Computed values

Calculations on the Si(CH₂NH₂)(OH)₂-OSiH₃ cluster (modelling a low-k film or a silane monolayer) undergoing Si-O bond cleavage by OH⁻ in water (3 further explicit waters, etchant at 1 mol/L, associative path) with LC-ωPBE-D3(BJ)/SMD//B3LYP-D4 (remark: this method missed its lab check) yield a Gibbs free energy of the reactant complex relative to the separated reactants at 25 °C of -15.0 kJ mol⁻¹, a G(TS1) − G(separated reactants) for Si–O bond formation with H transfer at 25 °C of 48.7 kJ mol⁻¹, a Gibbs free energy change for forming the intermediate adduct from the separated reactants at 25 °C of 14.8 kJ mol⁻¹, a ΔG‡(TS2) with respect to the separated reactants for Si–O bond scission at 25 °C of 33.1 kJ mol⁻¹ and a product-complex free energy at 25 °C, referenced to the free reactants of -3.7 kJ mol⁻¹.
With PBE0-D3(BJ)/SMD//B3LYP-D4, we obtain for the aqueous cleavage of the Si-N bond of Si(SiH3)3-NHSiH3 (a cluster model of silicon-rich nitride) by water (3 further explicit waters, in pure water, associative path) (remark: this method missed its lab check) a Gibbs free energy of the reactant complex relative to the separated reactants at 25 °C of 19.0 kJ mol⁻¹, a Gibbs free energy change for forming the intermediate adduct from the separated reactants at 25 °C of 95.0 kJ mol⁻¹ and a product-complex free energy at 25 °C, referenced to the free reactants of -3.4 kJ mol⁻¹.
With ωB97M-V/SMD//B3LYP-D4, we obtain for water-induced Mo–O bond scission in aqueous MoO₂(OH)-OMoO₂OH (a molecular model of MoO₃) (6 further explicit waters, in pure water, hydrolysis) (remark: this method missed its lab check; includes the metal's uptake of water; the metal may hold too few waters; forms with a further bridge, which can be much lower, were left out) a Gibbs free energy of the reactant complex relative to the separated reactants at 25 °C of -25.9 kJ mol⁻¹, a free energy barrier to Mo–O bond breaking measured from the isolated reactants at 25 °C of 22.9 kJ mol⁻¹ and a product-complex free energy at 25 °C, referenced to the free reactants of -5.6 kJ mol⁻¹.
With ωB97M-V/C-PCM//B3LYP-D4, we obtain for the aqueous cleavage of the Si-B bond of Si(OH)3-BH3⁻ (a cluster model of boron-doped silicon) by F⁻ (3 further explicit waters, etchant at 1 mol/L, dissociative path) (remark: this method missed its lab check; continuum solvation is poor at so high a charge) a Gibbs free energy of the reactant complex relative to the separated reactants at 25 °C of 26.7 kJ mol⁻¹, a Gibbs free energy of the first transition state (H transfer) relative to the separated reactants at 25 °C of 153.9 kJ mol⁻¹, a free energy of INT1 (bond still intact) relative to isolated reactants at 25 °C of 52.4 kJ mol⁻¹, a Gibbs free energy change from the isolated reactants to the second transition state (involving 3 H transfers) at 25 °C of 77.5 kJ mol⁻¹, a relative Gibbs free energy of intermediate 2 at 25 °C (bond broken and not replaced, separated reactants = 0) of 52.1 kJ mol⁻¹ and a relative Gibbs energy of the third transition state (Si-F bond formation, 25 °C, separated reactants = 0) of 81.1 kJ mol⁻¹.
Calculations on the Ge–H bond of the SiGe model cluster GeH(SiH₃)₂–H oxidized by aqueous H₂O₂ in the presence of HCl (3 further explicit waters, etchant at 1 mol/L, its parts already together, one-step oxidation) with PBE0-D3(BJ)/SMD//B3LYP-D4 (remark: this method missed its lab check) yield a Gibbs free energy of the reactant complex relative to the separated reactants at 25 °C of 27.0 kJ mol⁻¹, a ΔG‡ relative to separated reactants (Ge-O and H-O forming, Ge-H and O-O breaking, 25 °C) of 107.3 kJ mol⁻¹ and a product-complex free energy at 25 °C, referenced to the free reactants of -356.5 kJ mol⁻¹.
Calculations on the aqueous cleavage of the Si-H bond of Si-H at a corner of a ten-atom cage cut from silicon and capped with H, as on a (111) face (a cluster model of silicon) by water (helped by NH3) (3 further explicit waters, etchant at 1 mol/L, associative path) with ωB97M-V/C-PCM//B3LYP-D4 (remark: this method missed its lab check) yield a Gibbs free energy of the reactant complex relative to the separated reactants at 25 °C of 39.8 kJ mol⁻¹, a G(TS1) − G(separated reactants) for Si–O bond formation with H transfer at 25 °C of 89.1 kJ mol⁻¹, a free energy of intermediate 1 (adduct) at 25 °C with respect to the separated reactants of 71.1 kJ mol⁻¹, a ΔG‡(TS2) with respect to the separated reactants for Si–H bond scission at 25 °C of 129.1 kJ mol⁻¹, a ΔG(separated reactants → Int2) at 25 °C, with the bond cleaved and a new substituent on the central atom of 105.6 kJ mol⁻¹ and a product-complex free energy at 25 °C, referenced to the free reactants of -14.4 kJ mol⁻¹.
Calculations on the aqueous cleavage of the Ge-Ge bond of GeH(GeH3)2-GeH3 (a cluster model of germanium) by HF2⁻ with NH4⁺ (3 further explicit waters, etchant at 1 mol/L, its parts already together, direct path with no adduct) with r²SCAN-D4/SMD//B3LYP-D4 (remark: this method missed its lab check) yield a Gibbs free energy of the reactant complex relative to the separated reactants at 25 °C of 24.7 kJ mol⁻¹, a Gibbs free energy of the intermediate (bond cleaved, new group on the central atom) relative to the separated reactants at 25 °C of 145.9 kJ mol⁻¹ and a product-complex free energy at 25 °C, referenced to the free reactants of 49.3 kJ mol⁻¹.
With ωB97M-V/SMD//B3LYP-D4, we obtain for the aqueous cleavage of the Si-O bond of SiF3-OSiH3 (a cluster model of SiO2) by water (helped by acetic acid) (3 further explicit waters, etchant at 1 mol/L, associative path) (remark: this method missed its lab check) a Gibbs free energy of the reactant complex relative to the separated reactants at 25 °C of 22.3 kJ mol⁻¹, a free energy of intermediate 1 (adduct) at 25 °C with respect to the separated reactants of 12.5 kJ mol⁻¹, a ΔG(separated reactants → transition state 2) for forming the Si–O bond at 25 °C of 25.2 kJ mol⁻¹, a ΔG(IM2) relative to isolated reactants (adduct, T = 25 °C) of 3.2 kJ mol⁻¹, a ΔG(separated reactants → TS3) at 25 °C with 2 H transfers in TS3 of 21.8 kJ mol⁻¹ and a G(INT3, adduct) − G(separated reactants) at 25 °C of 18.0 kJ mol⁻¹.
Calculations on NH₃-assisted hydrolysis of the Ge–Si bond in the SiGe cluster model GeH(OH)₂-SiH₃ in aqueous solution (3 further explicit waters, etchant at 1 mol/L, associative path) with ωB97M-V/C-PCM//B3LYP-D4 (remark: this method missed its lab check) yield a Gibbs free energy of the reactant complex relative to the separated reactants at 25 °C of 15.1 kJ mol⁻¹, a free energy of intermediate 1 (adduct) at 25 °C with respect to the separated reactants of 49.8 kJ mol⁻¹, a ΔG‡(TS2) with respect to the separated reactants for Ge–Si bond scission at 25 °C of 116.2 kJ mol⁻¹, a ΔG(separated reactants → Int2) at 25 °C, with the bond cleaved and a new substituent on the central atom of 106.7 kJ mol⁻¹, a relative Gibbs energy of the third transition state (hydrogen transfer, 25 °C, separated reactants = 0) of 119.1 kJ mol⁻¹ and a product-complex free energy at 25 °C, referenced to the free reactants of -8.1 kJ mol⁻¹.
With LC-ωPBE-D3(BJ)/SMD//B3LYP-D4, we obtain for Si–Si bond cleavage in the silicon cluster model SiH(SiH₃)₂-SiH₃ by HF and acetic acid in aqueous solution (3 further explicit waters, etchant at 1 mol/L, its parts already together, associative path) (remark: this method missed its lab check) a Gibbs free energy of the reactant complex relative to the separated reactants at 25 °C of 19.3 kJ mol⁻¹.
Calculations on the aqueous cleavage of the Si-Si bond of Si(OH)3-SiH2F (a cluster model of silicon) by water (3 further explicit waters, in pure water, associative path) with ωB97M-V/SMD//B3LYP-D4 (remark: this method missed its lab check) yield a Gibbs free energy of the reactant complex relative to the separated reactants at 25 °C of 9.9 kJ mol⁻¹, a relative Gibbs energy of TS1 (Si-O formation, 25 °C, separated reactants taken as zero) of 47.0 kJ mol⁻¹, a free energy of intermediate 1 (adduct) at 25 °C with respect to the separated reactants of 43.2 kJ mol⁻¹, a free-energy change at 25 °C on going from the separated reactants to the second transition state (in which Si–Si breaks and H is transferred) of 97.0 kJ mol⁻¹, a ΔG(separated reactants → Int2) at 25 °C, with the bond cleaved and a new substituent on the central atom of 63.6 kJ mol⁻¹ and a ΔG(separated reactants → TS3) at 25 °C with 3 H transfers in TS3 of 64.5 kJ mol⁻¹.
With DLPNO-CCSD(T)/CBS//B3LYP-D4 plus ωB97M-V/SMD solvation, we obtain for the aqueous cleavage of the Si-C bond of Si(OH)2F-CH3 (a cluster model of a low-k organosilicate) by HF with H3O⁺ (3 further explicit waters, etchant at 1 mol/L, its parts already together, associative path) (remark: this method missed its lab check) a Gibbs free energy of the reactant complex relative to the separated reactants at 25 °C of 26.8 kJ mol⁻¹, a G(TS1) − G(separated reactants) for Si–F bond formation with H transfer at 25 °C of 62.6 kJ mol⁻¹, a Gibbs free energy change for forming the intermediate adduct from the separated reactants at 25 °C of 46.0 kJ mol⁻¹, a ΔG(isolated reactants → transition state 2) for Si–C cleavage accompanied by H transfer at 25 °C of 155.9 kJ mol⁻¹ and a product-complex free energy at 25 °C, referenced to the free reactants of -85.9 kJ mol⁻¹.
With PBE0-D3(BJ)/SMD//B3LYP-D4, we obtain for the aqueous cleavage of the Hf-N bond of Hf(NH2)3-NHHf(NH2)3 (a cluster model of a nitrogen-rich nitride of Hf) by OH⁻ (3 further explicit waters, etchant at 1 mol/L, hydrolysis) (remark: this method missed its lab check; includes the metal's uptake of water; the metal may hold too few waters; forms with a further bridge, which can be much lower, were left out) a Gibbs free energy of the reactant complex relative to the separated reactants at 25 °C of -306.1 kJ mol⁻¹ and a free energy barrier to Hf–N bond breaking measured from the isolated reactants at 25 °C of -258.0 kJ mol⁻¹.
With LC-ωPBE-D3(BJ)/SMD//B3LYP-D4, we obtain for the aqueous cleavage of the B-O bond of BF₂-OSi(OH)₃ (a cluster model of borosilicate glass) by HF₂⁻ with NH₄⁺ (3 further explicit waters, etchant at 1 mol/L, its parts already together, associative path) (remark: this method missed its lab check) a Gibbs free energy of the reactant complex relative to the separated reactants at 25 °C of 11.2 kJ mol⁻¹, a free energy of intermediate 1 (adduct) at 25 °C with respect to the separated reactants of -60.6 kJ mol⁻¹, a Gibbs free energy of the second transition state (H transfer) relative to the separated reactants at 25 °C of 0.0 kJ mol⁻¹, a ΔG(IM2) relative to isolated reactants (adduct, T = 25 °C) of -27.1 kJ mol⁻¹ and a product-complex free energy at 25 °C, referenced to the free reactants of -71.4 kJ mol⁻¹.
With LC-ωPBE-D3(BJ)/SMD//B3LYP-D4, we obtain for the aqueous cleavage of the Si-O bond of Si(OH)3-OB(OH)2 (a cluster model of borosilicate glass) by H2F3⁻ (3 further explicit waters, etchant at 1 mol/L, associative path) (remark: this method missed its lab check) a Gibbs free energy of the reactant complex relative to the separated reactants at 25 °C of 10.8 kJ mol⁻¹, a relative Gibbs energy of TS1 (Si-F formation, 25 °C, separated reactants taken as zero) of 44.2 kJ mol⁻¹, a Gibbs free energy change for forming the intermediate adduct from the separated reactants at 25 °C of 26.1 kJ mol⁻¹, a G(TS2) − ΣG(isolated reactants) for Si–O bond breaking with 2 H transfers at 25 °C of 37.2 kJ mol⁻¹ and a product-complex free energy at 25 °C, referenced to the free reactants of -3.5 kJ mol⁻¹.
With ωB97M-V/C-PCM//B3LYP-D4, we obtain for the Si-Si bond-breaking attack of OH⁻(aq) on the Si(OH)₃-SiF₃ cluster model of silicon (3 further explicit waters, etchant at 1 mol/L, associative path) (remark: this method missed its lab check) a Gibbs free energy of the reactant complex relative to the separated reactants at 25 °C of -41.2 kJ mol⁻¹, a Gibbs free energy of the first transition state (Si-O bond formation and 2 H transfers) relative to the separated reactants at 25 °C of 5.8 kJ mol⁻¹, a free energy of intermediate 1 (adduct) at 25 °C with respect to the separated reactants of -41.4 kJ mol⁻¹, a G(TS2) − G(separated reactants) for the Si–Si bond-breaking step at 25 °C of -34.0 kJ mol⁻¹, a ΔG(separated reactants → Int2) at 25 °C, with the bond cleaved and a new substituent on the central atom of -86.2 kJ mol⁻¹ and a relative free energy ΔG of the bond-cleaved intermediate Int3 bearing a new group on the centre at 25 °C (separated reactants taken as zero) of -7.4 kJ mol⁻¹.
With ωB97M-V/C-PCM//B3LYP-D4, we obtain for the aqueous-phase reaction in which ClO⁻ oxidizes the Ge-Ge bond of the germanium model cluster GeH(GeH₃)₂-GeH₃ (3 further explicit waters, etchant at 1 mol/L, one-step oxidation) (remark: this method missed its lab check) a Gibbs free energy of the reactant complex relative to the separated reactants at 25 °C of 40.5 kJ mol⁻¹, a Gibbs energy of the transition state relative to the separated reactants (2 Ge-O bonds form, Ge-Ge breaks and O-Cl breaks, 25 °C) of 117.7 kJ/mol and a product-complex free energy at 25 °C, referenced to the free reactants of -291.2 kJ mol⁻¹.
With ωB97M-V/SMD//B3LYP-D4, we obtain for H₃PO₄ attack on an InCl₂(H₂O)-OIn(OH)₂(H₂O) cluster representing In₂O₃ with In–O bond rupture in aqueous medium (3 further explicit waters, etchant at 1 mol/L, a path on which the metal first binds the new group) (remark: this method missed its lab check; includes the metal's uptake of water; the metal may hold too few waters; forms with a further bridge, which can be much lower, were left out) a Gibbs free energy of the reactant complex relative to the separated reactants at 25 °C of -54.6 kJ mol⁻¹, a Gibbs free energy change from the separated reactants to the bond-intact intermediate bearing a new non-water ligand on the metal center at 25 °C of -100.0 kJ mol⁻¹, a ΔG(separated reactants → TS2) for In–O bond cleavage with transfer of hydrogen at 25 °C of -63.9 kJ mol⁻¹ and a product-complex free energy at 25 °C, referenced to the free reactants of -79.4 kJ mol⁻¹.
Calculations on the aqueous cleavage of the Si-B bond of SiH2(OH)-BH3⁻ (a cluster model of boron-doped silicon) by water (helped by NH3) (3 further explicit waters, etchant at 1 mol/L, direct path with no adduct) with DLPNO-CCSD(T)/CBS//B3LYP-D4 plus ωB97M-V/SMD solvation (remark: this method missed its lab check) yield a Gibbs free energy of the reactant complex relative to the separated reactants at 25 °C of 25.1 kJ mol⁻¹, a free energy of the first TS referenced to the isolated reactants, 2 H transferred, T = 25 °C of 152.3 kJ mol⁻¹, a Gibbs free energy of the intermediate (bond intact) relative to the separated reactants at 25 °C of 50.2 kJ mol⁻¹, a Gibbs energy of the second transition state relative to the separated reactants (Si-O forms, Si-B breaks and 2 H transfers, 25 °C) of 65.6 kJ/mol and a product-complex free energy at 25 °C, referenced to the free reactants of -68.3 kJ mol⁻¹.
Calculations on the aqueous cleavage of the Sn-O bond of Sn(OH)3-OZn(OH)(H2O)2 (a cluster model of an oxide of In, Ga, Zn or Sn, such as IGZO or ITO) by oxalic acid (3 further explicit waters, etchant at 1 mol/L, a path on which the metal first binds the new group) with ωB97M-V/SMD//B3LYP-D4 (remark: this method missed its lab check; includes the metal's uptake of water; the metal may hold too few waters; forms with a further bridge, which can be much lower, were left out) yield a Gibbs free energy of the reactant complex relative to the separated reactants at 25 °C of -130.0 kJ mol⁻¹, a relative Gibbs energy of TS1 (Sn-O formation, 25 °C, separated reactants taken as zero) of -123.3 kJ mol⁻¹, a Gibbs energy change at 25 °C from the separated reactants to the first intermediate (bond uncleaved, metal bearing a new group other than water) of -155.6 kJ mol⁻¹, a ΔG(separated reactants → transition state 2) for forming the Sn–O bond at 25 °C of -133.7 kJ mol⁻¹, a Gibbs free energy of the second intermediate (bond intact, new non-water ligand on the metal) relative to the separated reactants at 25 °C of -195.6 kJ mol⁻¹ and a Gibbs energy of the third transition state relative to the separated reactants (Sn-O forms, Sn-O breaks and H transfer, 25 °C) of -113.2 kJ/mol.
Calculations on the aqueous cleavage of the Ga-O bond of Ga(OH)2(H2O)-OZn(OH)(H2O)2 (a cluster model of an oxide of In, Ga, Zn or Sn, such as IGZO or ITO) by H3PO4 (3 further explicit waters, etchant at 1 mol/L, direct path with no adduct) with PBE0-D3(BJ)/SMD//B3LYP-D4 (remark: this method missed its lab check; includes the metal's uptake of water; the metal may hold too few waters; forms with a further bridge, which can be much lower, were left out) yield a Gibbs free energy of the reactant complex relative to the separated reactants at 25 °C of -53.8 kJ mol⁻¹, a Gibbs free energy of the TS relative to separated reactants, Ga-O formation with Ga-O cleavage and H transfer, at 25 °C of -9.5 kJ mol⁻¹ and a product-complex free energy at 25 °C, referenced to the free reactants of -61.9 kJ mol⁻¹.
With PBE0-D3(BJ)/SMD//B3LYP-D4, we obtain for the aqueous cleavage of the Si-H bond of SiH(NH2)2-H (a cluster model of hydrogen-rich nitride or polysilazane) by F⁻ (3 further explicit waters, etchant at 1 mol/L, associative path) (remark: this method missed its lab check) a Gibbs free energy of the reactant complex relative to the separated reactants at 25 °C of 28.4 kJ mol⁻¹, a Gibbs free energy of the first transition state (Si-O bond formation and 2 H transfers) relative to the separated reactants at 25 °C of 77.8 kJ mol⁻¹, a free energy of intermediate 1 (adduct) at 25 °C with respect to the separated reactants of 7.9 kJ mol⁻¹, a ΔG(separated reactants → transition state 2) for forming the Si–F bond at 25 °C of 64.2 kJ mol⁻¹, a ΔG(IM2) relative to isolated reactants (adduct, T = 25 °C) of 36.4 kJ mol⁻¹ and a free energy of the third transition state (Si-H bond breaking) with respect to the isolated reactants at 25 °C of 79.6 kJ mol⁻¹.
Calculations on the aqueous oxidation of the Si-Si bond of SiH(OH)-SiH2 in the ring SiH(OH)(SiH2)5 (a cluster model of amorphous silicon) by H2O2 (3 further explicit waters, etchant at 1 mol/L, multistep oxidation) with ωB97M-V/SMD//B3LYP-D4 (remark: this method missed its lab check) yield a Gibbs free energy of the reactant complex relative to the separated reactants at 25 °C of 19.4 kJ mol⁻¹, a Gibbs free energy of the first transition state (Si-O bond formation and 3 H transfers) relative to the separated reactants at 25 °C of 89.4 kJ mol⁻¹, a Gibbs free energy change for forming the intermediate adduct from the separated reactants at 25 °C of 71.9 kJ mol⁻¹, a relative Gibbs energy of TS2 at 25 °C (forming Si–O, breaking Si–Si and O–O, 2 H transfers, separated reactants = 0) of 87.7 kJ mol⁻¹ and a product-complex free energy at 25 °C, referenced to the free reactants of -499.2 kJ mol⁻¹.
With r²SCAN-D4/SMD//B3LYP-D4, we obtain for the aqueous cleavage of the Zr-O bond of Zr(OH)F2-OZr(OH)3 (a cluster model of ZrO2) by HF with H3O⁺ (3 further explicit waters, etchant at 1 mol/L, its parts already together, a path on which the metal first binds the new group) (remark: this method missed its lab check; includes the metal's uptake of water; the metal may hold too few waters; forms with a further bridge, which can be much lower, were left out) a Gibbs free energy of the reactant complex relative to the separated reactants at 25 °C of -130.0 kJ mol⁻¹, a relative Gibbs energy of TS1 (Zr-F formation, 25 °C, separated reactants taken as zero) of -104.2 kJ mol⁻¹, a Gibbs energy change at 25 °C from the separated reactants to the first intermediate (bond uncleaved, metal bearing a new group other than water) of -164.7 kJ mol⁻¹, a Gibbs free energy change from the isolated reactants to the second transition state (involving 2 H transfers) at 25 °C of -126.2 kJ mol⁻¹, a Gibbs free energy of the second intermediate (bond intact, new non-water ligand on the metal) relative to the separated reactants at 25 °C of -169.3 kJ mol⁻¹ and a free energy of the third transition state (Zr-O bond breaking) with respect to the isolated reactants at 25 °C of -116.5 kJ mol⁻¹.